Calculations on YSc2Ga3N6 [#5] ((010) in-plane biaxial strain of +0.5%) with PBEsol yield a d_max from N to its first coordination shell of 2.347 Å and a strain component in the direction normal to (010) of -0.274 %.
Calculations on AlIn2GaO6 [#146] with PBE yield a lowest q = 0 optical phonon frequency ν_opt (minus sign if imaginary) of 133.5 cm^-1.
With CHGNet 0.3.0 (machine-learned potential), we obtain for VGe3 [Pm-3n] (-0.75% uniaxial strain along [111]) a V/N of 17 Å³/atom.
With HSE06+D3(BJ), we obtain for Al6P2NAs3 [#157] (in the Ga6P2NAs3 lattice) a computed direct band gap of 1.355 eV.
With r²SCAN, we obtain for Al2Cu [#123] (remark: without LO-TO splitting) an ω_max(Γ) of 355 cm^-1.
With PBEsol, we obtain for a free-standing 2D crystal of FeCrO4 (-3% in-plane uniaxial strain perpendicular to the shortest lattice vector) a magnetization M of 0.7 μ_B/atom.
Calculations on Zn2SnGeO6 [#146] ((0001) in-plane biaxial strain of -2%) with PBE yield a strain component in the direction normal to (0001) of 1.562 %.
Calculations on Co2Ag2In3Al3 [Pm] (-4.5% biaxial strain in the (001) plane) with PBEsol yield a d_max from Al to its first coordination shell of 3.347 Å and a strain component in the direction normal to (001) of 6.950 %.
With MACE-MPA-0 (machine-learned potential), we obtain for InBP2 [#156] ([0001] axis strained uniaxially by +2%) a strain energy per atom of 2.084 meV/atom and a uniaxial stress (tension positive) of 1.693 GPa.
With rev-vdW-DF2, we obtain for Rb2CdHfSe4 [#187] ((0001) in-plane biaxial strain of +1.5%) a strain energy per atom of 2.865 meV/atom and an average of the two in-plane principal stresses (tension taken as positive) of 0.860 GPa.
Calculations on Sn3As2 [Pn-3m] with WC (remark: doubtful: the k-mesh, or the interpolation on it, may be too coarse) yield a density of electronic states g(E) within roughly 0.2 eV on either side of the Fermi level of 0.269 states/eV per atom.
Calculations on Sn2Si3 [#12] (sheared by +3.6% between the [001] and [010] axes) with mBJ yield a computed E_gap of 0.7 eV.
Calculations on La2FeAlO6 [#148] ((0001) in-plane biaxial strain of +0.75%) with PBE (remark: not the ground state) yield a magnetization M of 0.5 μ_B/atom.
Measurements on PdS2 (Pbca) find a density of 4.75 g/cm³. Calculations on pyrite-type PdS2 with r²SCAN yield a mass density of 5.444 g/cm3, a mean nearest-neighbour (NN) spacing of 2.194 Å, a length of lattice vector a of 5.926 Å and an average of the 4 shortest interatomic distances from the S site of 2.396 Å.
With PBEsol, we obtain for CaCdS2O8 [#38] ([100] axis strained uniaxially by +1.2%) a strain energy per atom of 0.611 meV/atom and a uniaxial stress (tension positive) of 1.630 GPa.
Calculations on a free-standing 2D crystal of BiSbSe3 with SCAN yield a computed E_gap of 0.7 eV.